Within rev-vdW-DF2//r²SCAN+rVV10, the reaction AsH3(g) → AsH2* + H* (dissociative adsorption) at the two atoms of one dimer (bare Si and bare Si) on adsorbate-free Si(001)-(2×1) with one Ga atom immediately below the reaction site (A = 2.36 nm² per surface cell) (remark: r2SCAN+rVV10 missed its lab check on barriers; the adsorbed state is at another site) is found to have an energy barrier measured from the adsorbed state of 0.58 eV.

Within LAK + Landauer transport, an interstitial C solute at the symmetric Σ5 (310) grain boundary with tilt axis [001] in CsCl-structure RuAl (solute concentration per unit boundary area: 3.55 nm⁻²) (remark: the same calculation in r2SCAN missed its lab check on pure metals' clean boundaries; the solute changed the boundary's structure; may not be converged) is found to have a RA_doped − RA_clean of -0.26 fΩ m², an area-specific resistance of 2.31 fΩ m², a mean reflection coefficient for electrons of 75.0 % and a Landauer–Büttiker conductance per unit area of 0.3252 ×10¹⁵ S/m².